Simulation summary

At the BLYP level, Lu2ZnGe2 [Immm] shows a density of states N(E) averaged over approximately E_F ± 0.2 eV of 0.681 states/eV per atom.
According to r²SCAN, CoNiAl2 [Pmma] has a computed bandgap of 0.00 eV.
According to WC, MgLa2MoO6 [R-3] has a net magnetic moment μ of 0.20 μB per atom.
According to EAM (force field), Ta5Ni [C2/m] has an elastic Debye temperature θ_D of 239.8 K.
At the rVV10 level, Hf3Te2 [I4/mmm] (+2.4% biaxial strain in (001), no Poisson relaxation) shows a density of states N(E) averaged over approximately E_F ± 0.2 eV of 0.640 states/eV per atom, an E_strain of 17.40 meV atom⁻¹ and an average in-plane normal stress (+ tensile, − compressive) of 4.361 GPa.
At the r2SCAN+D3(BJ) level, ordered GaTe0.5Se0.5 [P-3m1] (ordered, space group P-3m1, 0% unlike pairs) shows an atomic volume of 27.4 Å3/atom.
According to r²SCAN, BaScCuSe3 [Cmcm] (-3% [100] uniaxial strain) has an electron effective mass of 0.64 m₀.
At the r²SCAN level, a sheet of ZrSnSSe3 (+1% uniaxial strain in its plane, at right angles to a shortest lattice vector) (remark: doubtful) shows a shortest Sn nearest-neighbour distance of 2.600 Å.
According to r²SCAN, Cd4HfSiO8 [P2/m] has an E_f of -2.10 eV atom⁻¹.
At the PBEsol+D3 level, Cu2HgGeSeTe3 [Cm] shows a density of states N(E) averaged over approximately E_F ± 0.2 eV of 0.085 states/eV per atom.
At the MS-PBEl level, Ni2Cu4Al9 [P-3m1] (remark: doubtful: it includes the strain energy of another functional's geometry) shows an E_f of -0.37 eV atom⁻¹.
According to SevenNet-l3i5 (machine-learned potential), ordered Ga0.625Al0.375As [R3m] (ordered, space group R3m, 38% unlike pairs) has an atomic volume of 23.8 Å3/atom.